With MACE-MPA-0 (machine-learned potential), we obtain for the (100) face of Ba2Ag (I4/mmm, #139) (12.2 Å thick) a specific surface energy of 0.38 J/m2.
Calculations on Cd substituting for Ge in Mg2GeO4 (Fd-3m) (1 in 8) with r²SCAN+rVV10 yield a net magnetic moment of the simulation cell (spin only) of 2 μB and a largest local magnetic moment (spin contribution) of 0.307 μB.
Calculations on Mg2HgZnS4 (I-42m) with SCAN+rVV10 yield a cell volume per atom of 22.2 Å3/atom.
With DFT (PBEsol), we obtain for the (100) face of BaFeRhP2 (I-4m2, #119) (7.7 Å thick) an electron work function of 4.07 eV.
Calculations on the (010) face of VPd5 (Cmmm, #65) (17.1 Å thick) with r2SCAN meta-GGA yield a specific surface energy of 1.50 J/m2.
Calculations on Pb7S6Te (R-3m, #166) with PET-MAD-S 1.6 (machine-learned potential) yield an incompressibility of 53 GPa.
With DFT (PBEsol), we obtain for InGa2As2Sb (I-4m2) a formation energy of -0.18 eV per atom.
With PET-MAD-S 1.6 (machine-learned potential), we obtain for Ge substituting for Sb in ZrRuSb (F-43m) (1 in 8) an energy of substitution of 0.92 eV.
Calculations on the (001) face of Mn4CuS8 (F-43m, #216) (13.8 Å thick) with HSEsol (remark: not the ground state) yield a largest local magnetic moment (spin contribution) of 3.781 μB.
Calculations on the (11-20) face of Sc2SeS (R3m, #160) (9.1 Å thick) with DFT (PBEsol) yield a specific surface energy of 1.26 J/m2.
With r²SCAN+rVV10, we obtain for Ge4SSe3 (Cmc21, #36) a me* of 0.26 m0.
Calculations on VPtS4 (C2/m, #12) with HSE06+D3(BJ) yield a largest local magnetic moment (spin contribution) of 1.251 μB.